Simulation summary

With binary-encounter-Bethe (BEB) theory on G0W0 levels//ωB97X-D3(BJ), we obtain for gaseous [GaF3]2 (name: gallium trifluoride dimer) (remark: not checked against measurements) an electron-impact total ionization cross section (TICS) at 20 eV of 1.37 Å², an electron-impact total ionization cross section (TICS) at 30 eV of 4.71 Å², an electron-impact total ionization cross section (TICS) at 50 eV of 8.76 Å², an electron-impact total ionization cross section (TICS) at 70 eV of 10.6 Å², an electron-impact total ionization cross section (TICS) at 100 eV of 11.7 Å² and an electron-impact total ionization cross section (TICS) at 200 eV of 11.2 Å².